Computed values

Al₄AsInP₄ [Imm2], neutral indium antisite on the aluminum site (InAl) (site 3 of 4), relative to the pure elements, supercell of 30 atoms by GGA-PBEsol => formation energy 0.7 eV
Ca2Y3S6 [C2/m], neutral Ca vacancy, 33-atom cell, from the pure elements by HSE06 hybrid DFT (remark: doubtful: it includes the strain energy of another functional's geometry) => formation energy 1.9 eV
MgS₃Te₃Zn₅ [P3m1], neutral zinc antisite on the tellurium site (ZnTe) (site 3 of 3), relative to the pure elements, supercell of 36 atoms by PET-OMat-S (machine-learned potential) => formation energy 2.9 eV
Li2HgBr4 [I-42m], neutral Hg-on-Li antisite, 35-atom cell, from the pure elements by HSE06 hybrid DFT (remark: doubtful: it includes the strain energy of another functional's geometry) => formation energy 3.5 eV
AuGa₂Sc₄Zn [R-3m], neutral scandium antisite on the gold site (ScAu), relative to the pure elements, supercell of 32 atoms by optB88-vdW (remark: doubtful: it includes the strain energy of another functional's geometry) => formation energy 2.1 eV
PdAu3In3Sn3 [P3m1], neutral Au vacancy (next to 1 Au, 1 In and 6 Sn), 30-atom cell, from the pure elements by r2SCAN meta-GGA => formation energy 1.1 eV
HfN₈Nb₅Ta₂ [P1], neutral nitrogen vacancy (VN) (site 1 of 8), relative to the pure elements, supercell of 32 atoms by WC (remark: doubtful: it includes the strain energy of another functional's geometry) => formation energy 3.6 eV
HgZn2Se2Te [P3m1], neutral Zn vacancy (next to 1 Se and 3 Te), 24-atom cell, from the pure elements by r2SCAN+D3(BJ)+SOC (remark: doubtful: it includes the strain energy of another functional's geometry) => formation energy 2.5 eV
CaCuIn [P31m], neutral Cu vacancy (next to 3 Ca and 6 In), 27-atom cell, from the pure elements by optB88-vdW (remark: doubtful: it includes the strain energy of another functional's geometry) => formation energy 0.4 eV
Pb6CdTe7 [I4/mmm], neutral Cd-on-Pb antisite (site 1 of 3), 28-atom cell, from the pure elements by GGA-PBEsol => formation energy 0.3 eV
Cu9Zn2Ge [P4/mmm], neutral Cu vacancy (site 3 of 4), 48-atom cell, from the pure elements by GGA-PBEsol => formation energy 1.2 eV
MoPt6Pd [P4/mmm], neutral Mo vacancy, 32-atom cell, from the pure elements by GGA-PBEsol (remark: doubtful) => formation energy 1.8 eV
AgAl₂Cu₂ [P4/mbm], neutral aluminum antisite on the silver site (AlAg), relative to the pure elements, supercell of 40 atoms by HSE06 hybrid DFT (remark: doubtful: it includes the strain energy of another functional's geometry) => formation energy 0.6 eV
AlAs₄Ga₃ [P2₁], neutral interstitial gallium (Gaᵢ), relative to the pure elements, supercell of 64 atoms by PET-OMat-S (machine-learned potential) => formation energy 1.8 eV
Mo₃Se₄Te₄V [P1], neutral tellurium vacancy (Vac(Te)) (site 3 of 4), relative to the pure elements, supercell of 24 atoms by MACE-MPA-0 (machine-learned potential) (remark: doubtful: it includes the strain energy of another functional's geometry) => formation energy 1.9 eV
AuFe₂Pd₆ [Fmmm], neutral hydrogen at an interstitial site (Hᵢ), relative to the pure elements, supercell of 27 atoms by r2SCAN meta-GGA => formation energy 0.1 eV
La2Rh3AuGa4 [P-4m2], neutral O interstitial, 30-atom cell, from the pure elements by HSE06 hybrid DFT (remark: doubtful: it includes the strain energy of another functional's geometry) => formation energy -2.8 eV
As₃In₆P₂Sb [P-4m2], neutral indium antisite on the arsenic site (InAs) (site 2 of 2), relative to the pure elements, supercell of 24 atoms by r2SCAN+rVV10 => formation energy 2.4 eV
Ca₃Cu₈Ga₃ [P-1], neutral copper vacancy (VCu) (next to 3 Ca, 3 Cu and 4 Ga), relative to the pure elements, supercell of 28 atoms by GGA-PBEsol => formation energy 0.8 eV
AuLa₂Pt₄Sn₃ [P-4m2], neutral platinum antisite on the lanthanum site (PtLa), relative to the pure elements, supercell of 30 atoms by r2SCAN meta-GGA (remark: doubtful: it includes the strain energy of another functional's geometry) => formation energy 3.8 eV
AsIn₅Sb₄ [C2/m], neutral indium antisite on the antimony site (InSb) (site 1 of 2), relative to the pure elements, supercell of 30 atoms by SOGGA (remark: doubtful: it includes the strain energy of another functional's geometry) => formation energy 0.0 eV
Mg₁₁NiSr [C2/m], neutral magnesium antisite on the nickel site (MgNi), relative to the pure elements, supercell of 52 atoms by r2SCAN meta-GGA => formation energy 0.0 eV
GeH₂K₃NO₃ [P-1], neutral nitrogen vacancy (VN), relative to the pure elements, supercell of 40 atoms by HSE06 hybrid DFT => formation energy 3.1 eV
NbO₄Sr₂ [I4/mmm], neutral oxygen vacancy (VO) (next to 1 Nb), relative to the pure elements, supercell of 35 atoms by MACE-MPA-0 (machine-learned potential) => formation energy 6.0 eV